amorphous InGaZnO4 of low density (4.75 g/cm³), Zn atom (bonded to 4 O; 2.40 Å from the defect) at interstitial H (charge -1; as a hydroxyl; nearest metals Zn at 2.4 Å, Zn at 2.4 Å, Zn at 2.5 Å, Zn at 2.5 Å and Ga at 2.6 Å)
functional: HSE06 on r2SCAN geometries
remark: such values missed their lab check; a learned potential made the glass; it may ionize in a larger cell; metals trap two of the electrons, and in HSE06 such forms are almost never as stable as charge +1
⁶⁷Zn NQCC (C_Q): 39.2 MHz

In-Ga-Zn oxide (amorphous, 1:1:2 metal atomic ratio), Zn atom (bonded to 4 O; 3.47 Å from the defect) at interstitial H (charge -1; as H on metal; nearest metals Zn at 1.7 Å, In at 2.1 Å, Zn at 2.3 Å, Ga at 2.6 Å and In at 3.2 Å)
functional: r2SCAN meta-GGA
remark: such values missed their lab check; a learned potential made the glass; usually not the lowest form at this charge
⁶⁷Zn NQCC (C_Q): -16.5 MHz
quadrupolar asymmetry: 0.52

In-Ga-Zn oxide (amorphous, 5:1:6 metal atomic ratio), Zn atom (bonded to 4 O; 3.75 Å from the defect) at an O vacancy (charge +2; the missing O was bonded to 2 In and 2 Zn; nearest metals Zn at 2.3 Å, In at 2.4 Å, Zn at 2.5 Å, In at 2.6 Å and Zn at 3.0 Å)
functional: LAK on r2SCAN geometries
remark: such values missed their lab check; a learned potential made the glass
⁶⁷Zn NQCC (C_Q): -17.3 MHz

In-Ga-Zn oxide (amorphous, 1:1:4 metal atomic ratio), Zn atom (neighbours O at 1.87, 1.88, 2.07 and 2.21 Å; nearest metal Zn at 2.88 Å; 2.3 Å from the defect) at an O vacancy (charge +2; the missing O was bonded to 1 Ga and 3 Zn; nearest metals Zn at 1.8 Å, Zn at 2.3 Å, Zn at 2.3 Å, Ga at 2.3 Å and Ga at 3.2 Å)
functional: LAK on r2SCAN geometries
remark: such values missed their lab check; a learned potential made the glass; includes a lasting rearrangement of the glass
⁶⁷Zn NQCC (C_Q): 33.8 MHz
quadrupolar asymmetry: 0.83

indium zinc oxide (amorphous, 1 In per 3 Zn), Zn atom (bonded to 4 O at 1.98 to 2.03 Å), non-defective cell, melt-quench realization 2
functional: r2SCAN meta-GGA
remark: such values missed their lab check; a learned potential made the glass
⁶⁷Zn NQCC (C_Q): 16.4 MHz
quadrupolar asymmetry: 0.56

In-Ga-Zn oxide (amorphous, 2:2:1 metal atomic ratio), Zn atom (bonded to 4 O; 2.30 Å from the defect) at interstitial H (charge -1; as a hydroxyl; nearest metals Zn at 2.3 Å, Ga at 2.4 Å, Ga at 2.4 Å, In at 2.8 Å and In at 2.9 Å)
functional: LAK on r2SCAN geometries
remark: such values missed their lab check; a learned potential made the glass; it may ionize in a larger cell; metals trap two of the electrons, and in HSE06 such forms are almost never as stable as charge +1
⁶⁷Zn NQCC (C_Q): -23.8 MHz

In-Ga-Zn oxide (amorphous, 2:1:1 metal atomic ratio), Zn atom (bonded to 4 O at 1.89 to 2.08 Å), non-defective cell, melt-quench realization 7
functional: r2SCAN with semicore states
remark: such values missed their lab check; a learned potential made the glass
⁶⁷Zn NQCC (C_Q): -26.0 MHz

indium zinc oxide (amorphous, 1 In per 1 Zn), Zn atom (bonded to 4 O; 3.73 Å from the defect) at an O vacancy holding two H (charge +2; as one H on metal and a hydroxyl; the missing O was bonded to 3 In and 1 Zn; nearest metals Zn at 1.9 Å, In at 2.2 Å, In at 2.2 Å, In at 2.7 Å and Zn at 3.3 Å)
functional: LAK on r2SCAN geometries
remark: such values missed their lab check; a learned potential made the glass; the structure isn't a minimum in HSE06
⁶⁷Zn NQCC (C_Q): 20.9 MHz

amorphous In-Ga-Zn oxide (In:Ga:Zn = 1:3:6), Zn atom (bonded to 4 O; 2.05 Å from the defect) at an O vacancy holding one H (charge -1; as H on metal; the missing O was bonded to 2 Ga and 2 Zn; nearest metals Ga at 1.3 Å, Zn at 1.8 Å, Zn at 2.0 Å, Zn at 3.1 Å and Ga at 3.6 Å)
functional: LAK on r2SCAN geometries
remark: such values missed their lab check; a learned potential made the glass; metals trap two of the electrons, and in HSE06 such forms are almost never as stable as charge +1; includes a lasting rearrangement of the glass; the sign means little, as η is near 1
⁶⁷Zn NQCC (C_Q): 19.8 MHz

In-Ga-Zn oxide (amorphous, 4:2:3 metal atomic ratio), Zn atom (bonded to 4 O; 2.98 Å from the defect) at interstitial H (charge -1; as H on metal; nearest metals In at 1.8 Å, Zn at 2.3 Å, In at 2.8 Å, Zn at 3.0 Å and Zn at 3.1 Å)
functional: r2SCAN meta-GGA
remark: such values missed their lab check; a learned potential made the glass; usually not the lowest form at this charge
⁶⁷Zn NQCC (C_Q): -13.5 MHz
quadrupolar asymmetry: 0.53

In-Ga-Zn oxide (amorphous, 1:3:2 metal atomic ratio), Zn atom (bonded to 4 O at 1.92 to 2.04 Å), non-defective cell, melt-quench realization 7
functional: HSE06 on r2SCAN geometries
remark: such values missed their lab check; a learned potential made the glass
⁶⁷Zn NQCC (C_Q): 18.9 MHz

amorphous In-Zn oxide (In:Zn = 2:1), Zn atom (bonded to 5 O at 1.94 to 2.14 Å), defect-free, quenched sample 1
functional: r2SCAN with semicore states
remark: such values missed their lab check; a learned potential made the glass; the sign means little, as η is near 1
⁶⁷Zn NQCC (C_Q): 11.5 MHz